Computed values

When an In atom (bonded to 5 O; to 6 O without the defect; 2.17 Å from the defect) at an O vacancy holding one H (charge -1; as H on metal; the missing O was bonded to 3 In and 1 Ga; nearest metals In at 1.6 Å, In at 1.8 Å, In at 2.2 Å, Zn at 3.5 Å and Ga at 3.6 Å) in non-crystalline InGaZnO4 is calculated with HSE06 on r²SCAN geometries (remark: such values missed their lab check, which had only other elements; a learned potential made the glass; metals trap two of the electrons, and in HSE06 such forms are almost never as stable as charge +1), the ¹¹⁵In nuclear quadrupole coupling constant (C_Q) is -166 MHz.